Computed values

1. β-Si<sub>3</sub>N<sub>4</sub>(0001) surface terminated with 6.0 NH<sub>2</sub> and 6.0 NH per nm², band of the bend of NH bonded to two B and Si (mixed with the bend of NH bonded to two Si; the lower in wavenumber of 2 such; one mode per cell) at the reacting site after the step N-H* + B2H6 → N-B2H5* + H2, 1.5 nm² cell: rev-vdW-DF2 (remark: not checked against measurements; the product may have lower forms) IR intensity per cell from the dynamic dipole normal to the surface 7.1 km/mol
2. gas-phase oxidative addition Rh(EtCp) + HF → RhH(EtCp)F: transition-state theory with Eckart tunneling on r2SCAN-D4//ωB97X-D3(BJ) (remark: the same calculation in ωB97M-V missed its lab check on rates; needs a change of spin, so may be far slower; another path, which needs no crossing of spins, may set the rate; may be far slower at low pressure) log10 k (k in cm³ molecule⁻¹ s⁻¹, 100 °C, singlet path, high-pressure limit) -10.3, log10 k (k in cm³ molecule⁻¹ s⁻¹, 200 °C, singlet path, high-pressure limit) -11.0, log10 k (k in cm³ molecule⁻¹ s⁻¹, 300 °C, singlet path, high-pressure limit) -11.4, log10 k (k in cm³ molecule⁻¹ s⁻¹, 400 °C, singlet path, high-pressure limit) -11.7
3. pristine β-Ga<sub>2</sub>O<sub>3</sub>(010), Cl atom (bonded to Hf; Cl-Hf 2.31 Å) of intact adsorbed HfCl4, coverage 0.73 per nm²: r2SCAN ΔSCF on r2SCAN+rVV10 geometries (remark: not checked against measurements; the surface is metastable, as it has a lower form; at best metastable, as a reacted form is lower; a bond of the surface opens) Cl 2p3/2 binding energy shift relative to Cl bonded to Hf in gas-phase HfCl<sub>4</sub> -1.57 eV, initial-state contribution to the Cl 2p3/2 core-level shift relative to Cl bonded to Hf in gas-phase HfCl<sub>4</sub> -0.34 eV, final-state term of ΔBE(Cl 2p3/2) vs. gas-phase HfCl<sub>4</sub> (reference Cl bonded to Hf) -1.23 eV
4. a-InZnO (In:Zn = 1:3), O atom (bonded to 2 In and 2 Zn; 3.27 Å from the defect) at an O vacancy with one H 4.1 Å away (charge -1; as H on metal; the missing O was bonded to 1 In and 3 Zn; the metals nearest to the vacant site are In at 1.4 Å, Zn at 1.8 Å, Zn at 2.1 Å, Zn at 2.7 Å and Zn at 3.3 Å): HSE06 on r2SCAN geometries (remark: such values missed their lab check; a learned potential made the glass; it may ionize in a larger cell; metals trap two of the electrons, and in HSE06 such forms are almost never as stable as charge +1) electric quadrupole coupling constant C_Q of the O-17 nucleus 2.79 MHz
5. diffusion of the interstitial Cu along the Σ3 (111)[1-10] symmetric tilt grain boundary in rock-salt TiN: DFT (r2SCAN) (remark: not checked against measurements) migration energy barrier in the [1-10] direction 0.71 eV, migration energy barrier in the [11-2] direction 0.71 eV, lowest-direction migration energy relative to bulk -0.50 eV, migration barrier in the easiest direction minus the bulk's, plus the segregation energy -0.65 eV
6. dissociation of adsorbed CoH(PF<sub>3</sub>) into adsorbed Co(PF<sub>3</sub>) and H on the Co/Si-terminated CoSi<sub>2</sub>(110) surface: RPBE//rev-vdW-DF2 activation energy (E<sub>a</sub>) relative to the adsorbed reactant state 0.05 eV
7. the reaction CuH* + H* → Cu* + H2* on Al/Cu-terminated η2-CuAl(001) (axes b < c < a): optB88-vdW//rev-vdW-DF2 (remark: the same calculation in rev-vdW-DF2 missed its lab check; the saddle is only one stage's, and another may be higher; a lower minimum lies just before the saddle; DFT didn't follow the whole path) barrier height from the separately adsorbed reactants 1.01 eV
8. a-GaZnO (Ga:Zn = 1:5), O atom (bonded to 1 Ga and 3 Zn at 1.86 to 2.16 Å), defect-free, quenched sample 3: r2SCAN with semicore states (remark: such values missed their lab check; a learned potential made the glass) electric quadrupole coupling constant C_Q of the O-17 nucleus -3.42 MHz
9. In-Ga-Zn oxide (amorphous, 2:1:3 metal atomic ratio), Ga atom (bonded to 4 O; 3.06 Å from the defect) at interstitial H (charge -1; as a hydroxyl; nearest metals Zn at 2.3 Å, Zn at 2.4 Å, Zn at 2.5 Å, Zn at 2.6 Å and In at 2.8 Å): LAK on r2SCAN geometries (remark: such values missed their lab check; a learned potential made the glass; metals trap two of the electrons, and in HSE06 such forms are almost never as stable as charge +1; includes a lasting rearrangement of the glass) NQCC C_Q for Ga-71 13.7 MHz
10. a regular Si-Si bond with added 2 H near the interface of SiO2 on Si0.5Ge0.5(001) strained to Si, 1.6 Å into the Si0.5Ge0.5 from interface 1: hybrid DFT (HSE06) (remark: one site in one model; its depth differs with its charge) total spin magnetic moment (q = 0) 0.00 μ_B
11. gaseous nacnac, name: the neutral radical of the N,N'-dimethyl-2,4-pentanediiminato ligand: binary-encounter-Bethe (BEB) theory on G0W0 levels//ωB97X-D3(BJ) (remark: not checked against measurements) total electron ionization cross section at 8 eV 0.000262 Å², total electron ionization cross section at 10 eV 0.332 Å², total electron ionization cross section at 12 eV 1.24 Å², total electron ionization cross section at 15 eV 3.27 Å², total electron ionization cross section at 20 eV 8.40 Å², total electron ionization cross section at 30 eV 15.9 Å²
12. F-terminated m-HfO<sub>2</sub>(-111) (18.3 F nm⁻²), reaction HfBr2* + 2 F* → Hf vacancy + HfF2Br2(g) at a top Hf atom (originally bonded to 6 F; already out on the surface, 6.3 Å from its lattice site), in a rebuilt form of the surface, 1.31 nm² cell: r2SCAN+rVV10 (remark: not checked against measurements; the surface has many rebuilt forms, and lower ones may exist; the surface is metastable, as it has a lower form) energy to desorb the etch product 2.69 eV
13. α-cristobalite SiO2(101) with 4.9 single silanols per nm², C atom (in a molecule with no bond to the surface; bonded to 2 H and 2 C; one of 2 alike) of intact adsorbed (1,3-cyclohexadiene)(methylcyclopentadienyl)iridium, coverage 0.61 per nm²: r2SCAN+rVV10 smallest bond length d(C–H) 1.09 Å, length of the longest carbon–hydrogen bond 1.10 Å, lower end of the C–C bond-length range 1.52 Å, largest bonded C–C distance 1.53 Å, vertical distance above the highest heavy atom of the adsorbate-free surface 3.6 Å
14. gas-phase dissociative electron attachment e⁻ + SeH(NEt2) → SeH + NEt2⁻: CCSD(T)//ωB97X-D3(BJ) (remark: not checked against measurements) 0 K thermochemical threshold energy 1.30 eV
15. monoclinic ZrO<sub>2</sub>, O<sub>i</sub>-Ti<sub>Zr</sub> pair, charge -2, atom: Zr with 8 O at 2.07 to 2.40 Å, 2.1 Å from the defect: r2SCAN ΔSCF (remark: such values missed their lab check, which had only other elements) Zr 3d core-level binding energy shift from the defect-free crystal -0.58 eV, initial-state contribution to the Zr 3d core-level shift relative to the perfect crystal -0.48 eV, core-hole screening component of the zirconium 3d XPS chemical shift vs. the defect-free crystal -0.10 eV
16. B on Si's site with added H near the interface of Si4O5N2 on Si(001), 7.7 Å into the Si from interface 1: TASK (remark: one site in one model; one charge is only metastable; the same calculation in HSE06 missed its lab check) thermodynamic charge-state transition energy (0/-1) from the top of the silicon valence band 1.19 eV
17. reaction Co(acac)3* → Co(acac)2* + acac* on Co/Si-terminated CoSi(100) precovered with 2.6 CH3 per nm², 1.56 nm² cell, acac: acetylacetonate: r2SCAN+rVV10//rev-vdW-DF2 (remark: the same calculation in rev-vdW-DF2 missed its lab check on clean surfaces' barriers; the surface itself rearranges; any barrier to entering the layer is left out; DFT didn't follow the whole path; an earlier saddle may be higher; the slab's lower magnetic state isn't used) TS energy vs. gas-phase reactant -0.64 eV
18. amorphous SiOₓ with x = 1.75 (modelled as Si40O70), reaction Si-Si + HBr → Si-Br + H-Si of one molecule with one Si-Si bond, mean over 3 typical bonds: r2SCAN+rVV10 (remark: this method missed its lab check on reaction energies; the glass is a bond-switching model; many such bonds gave no path) product-state energy with the free molecule plus empty glass as the zero of energy (negative = more stable) 1.13 eV
19. amorphous In-Ga-Zn oxide (In:Ga:Zn = 1:1:2), O atom (bonded to 2 Ga and 1 Zn; 2.85 Å from the defect) (the higher in shift of 2 such) at interstitial H (charge -1; as a hydroxyl; nearest metals Zn at 2.5 Å, Ga at 2.5 Å, Zn at 2.6 Å, Ga at 2.7 Å and Zn at 2.8 Å): DFT (r2SCAN) (remark: not checked against measurements; a learned potential made the glass; metals trap two of the electrons, and in HSE06 such forms are almost never as stable as charge +1; includes a lasting rearrangement of the glass; without the cell's charged background, about 0.2 eV higher per unit of positive charge; with the core hole its sign may differ) O 1s XPS binding energy shift (initial-state approximation) referenced to the mean of all O sites in the defect-free film 0.28 eV, defect-induced initial-state shift in the O 1s binding energy of the same atom -0.28 eV
20. oxidative addition RuCl4(g) + H2O(g) → RuH(OH)Cl4(g): transition-state theory with Eckart tunneling on PBE0-D3(BJ)//ωB97X-D3(BJ) (remark: the same calculation in ωB97M-V missed its lab check on rates; a ground state's spin is unsure; spin-contaminated; needs a change of spin, so may be far slower; may be far slower at low pressure; a path in another spin may be far faster) triplet-channel log₁₀[k<sub>∞</sub>(100 °C)/(cm³ molecule⁻¹ s⁻¹)] -46.1, triplet-channel log₁₀[k<sub>∞</sub>(200 °C)/(cm³ molecule⁻¹ s⁻¹)] -38.9, triplet-channel log₁₀[k<sub>∞</sub>(300 °C)/(cm³ molecule⁻¹ s⁻¹)] -34.1, triplet-channel log₁₀[k<sub>∞</sub>(400 °C)/(cm³ molecule⁻¹ s⁻¹)] -30.7
21. CH<sub>3</sub> on the fully Si–H terminated Si(111) surface, coverage 0.87 per nm², intact: rev-vdW-DF2//r2SCAN+rVV10 (remark: not checked against measurements; at best metastable, as a reacted form is lower in r2SCAN+rVV10; a bond of the surface opens) electronic adsorption energy ΔE<sub>ads</sub>, exothermic negative -0.63 eV
22. aqueous [Ce(C2H7O7P2)(H2O)6]²⁺, square antiprismatic, doublet, ligand bound by 2 phosphoryl O, protonated at alcohol O and phosphoryl O ×3; ligand, in any protonation state: 1-hydroxyethane-1,1-diphosphonate: B3LYP-D4/C-PCM with no outer waters shortest interatomic distance from Ce to the ligand's phosphoryl O 2.450 Å, longest cerium–phosphoryl O bond length 2.501 Å, shortest Ce–OH2 bond length 2.556 Å, greatest cerium–oxygen bond length to an aqua ligand 2.601 Å
23. F-43m InSb host with selenium incorporated at 6.25% of the antimony lattice positions (9.0×10²⁰ cm⁻³), periodic array of neutral dopants, at the undoped r2SCAN+rVV10 lattice, no spin-orbit coupling: LAK on r2SCAN geometries (remark: the same calculation in HSE06 missed its lab check; the sampled k-points may miss some valleys) absorption-edge blueshift for the pristine host with as many added electrons and a uniform compensating background 1.058 eV, optical mass of the pristine host at the same free-electron density with compensating jellium 0.209 m0, unscreened plasma frequency of the undoped host with the same number of electrons in a jellium background 2.44 eV
24. Si-terminated C49-TiSi<sub>2</sub>(021) with one Ti atom 1.3 Å below the surface replaced by S, axes a < c < b, S relaxes off the site: BEEF-vdW on rescaled rev-vdW-DF2 geometries (remark: the same calculation in rev-vdW-DF2 missed its lab check on pure metals; the real surface would probably be partly covered by its own adatoms; metastable, as the impurity lies lower away from the site; reference state: metastable, as a structure with a displaced host atom lies lower) segregation energy relative to the equivalent site 4.5 Å below the surface (negative if this site is favored) -1.94 eV